DFT results

amorphous InGaZnO_x (In/Ga/Zn molar ratio 10/1/1), O atom (neighbours Ga at 1.90 Å (which has 4 O), In at 2.09 Å (5 O), In at 2.29 Å (6 O), In at 2.29 Å (4 O); 2.69 Å from the defect) at an O vacancy (charge 0; the missing O was bonded to 3 In; nearest metals In at 2.0 Å, In at 2.1 Å, In at 2.3 Å, In at 2.9 Å and Zn at 3.2 Å) / LAK on r2SCAN geometries (remark: such values missed their lab check; a learned potential made the glass; it may ionize in a larger cell) / ¹⁷O NMR quadrupolar coupling parameter C_Q 3.07 MHz / electric-field-gradient (EFG) asymmetry η 0.50
a-InGaZnO$_4$ (low density, 4.75 g/cc), O atom (bonded to 1 In and 2 Zn; 3.42 Å from the defect) at interstitial H (charge +1; as a hydroxyl; nearest metals Zn at 2.4 Å, In at 2.5 Å, Zn at 2.6 Å, Ga at 3.3 Å and Ga at 3.7 Å) / HSE06 on r2SCAN geometries (remark: such values missed their lab check; a learned potential made the glass) / ¹⁷O NMR quadrupolar coupling parameter C_Q 5.97 MHz
amorphous oxide of Ga and Zn in the atomic ratio 5:1, O atom (bonded to 3 Ga; 3.43 Å from the defect) at interstitial H (charge -1; as H on metal; nearest metals Ga at 1.6 Å, Ga at 2.4 Å, Ga at 2.9 Å, Ga at 3.0 Å and Zn at 3.1 Å) / r²SCAN (remark: such values missed their lab check; a learned potential made the glass; usually not the lowest form at this charge) / ¹⁷O NMR quadrupolar coupling parameter C_Q 5.73 MHz / electric-field-gradient (EFG) asymmetry η 0.36
amorphous In-Ga-Zn oxide (In:Ga:Zn = 5:1:3), O atom (bonded to 3 In; 2.62 Å from the defect) at an O vacancy holding one H (charge +1; as H on metal; the missing O was bonded to 3 In and 1 Zn; nearest metals Zn at 1.6 Å, In at 2.1 Å, In at 2.6 Å, Zn at 3.0 Å and In at 3.0 Å) / LAK on r2SCAN geometries (remark: such values missed their lab check; a learned potential made the glass) / ¹⁷O NMR quadrupolar coupling parameter C_Q 4.12 MHz
amorphous InGaZnO_x (In/Ga/Zn molar ratio 1/1/2), O atom (bonded to 2 In and 2 Zn; 3.49 Å from the defect) at interstitial H (charge -1; as H on metal; nearest metals Zn at 1.7 Å, Zn at 1.8 Å, Ga at 2.2 Å, Zn at 2.9 Å and Zn at 3.1 Å) / r²SCAN (remark: such values missed their lab check; a learned potential made the glass; usually not the lowest form at this charge; includes a lasting rearrangement of the glass; the sign means little, as η is near 1) / ¹⁷O NMR quadrupolar coupling parameter C_Q 2.89 MHz / electric-field-gradient (EFG) asymmetry η 0.96
amorphous InGaZnO_x (In/Ga/Zn molar ratio 5/1/6), O atom (bonded to 2 In and 1 Ga; 3.99 Å from the defect) at an O vacancy (charge +2; the missing O was bonded to 4 In; nearest metals In at 1.7 Å, In at 2.1 Å, In at 2.3 Å, In at 2.5 Å and Zn at 3.2 Å) / HSE06 on r2SCAN geometries (remark: such values missed their lab check; a learned potential made the glass; includes a lasting rearrangement of the glass) / ¹⁷O NMR quadrupolar coupling parameter C_Q 4.03 MHz
amorphous oxide of In and Ga in the atomic ratio 1:1, O atom (bonded to 2 In and 1 Ga; 3.07 Å from the defect) at interstitial H (charge +1; as a hydroxyl; nearest metals Ga at 2.4 Å, In at 2.7 Å, Ga at 3.0 Å, Ga at 3.0 Å and In at 3.1 Å) / r²SCAN (remark: such values missed their lab check; a learned potential made the glass; the sign means little, as η is near 1) / ¹⁷O NMR quadrupolar coupling parameter C_Q 2.29 MHz / electric-field-gradient (EFG) asymmetry η 0.93
amorphous In-Zn oxide (In:Zn = 1:1), O atom (bonded to 2 In and 2 Zn; 3.70 Å from the defect) at an O vacancy (charge 0; the missing O was bonded to 3 In; nearest metals In at 1.8 Å, In at 1.9 Å, In at 2.7 Å, Zn at 3.0 Å and Zn at 3.3 Å) / LAK on r2SCAN geometries (remark: such values missed their lab check; a learned potential made the glass) / ¹⁷O NMR quadrupolar coupling parameter C_Q -1.45 MHz